DFT results

According to DFT-r2SCAN, lautite (AsCuS) [No. 62] (-1% biaxial strain in the (001) plane) (remark: doubtful: the gap is so narrow that the bands may be crossed or inverted) has a calculated smallest direct gap of 0.380 eV.